{"compound": "amorphous InGaZnO4 of low density (5.24 g/cm³)", "system": "O atom (bonded to 2 Ga and 1 Zn at 1.84 to 2.14 Å), defect-free, quenched sample 2", "method": "HSE06 on r2SCAN geometries", "remark": "such values missed their lab check; a learned potential made the glass", "oxygen-17 quadrupolar coupling C_Q [MHz]": -5.77}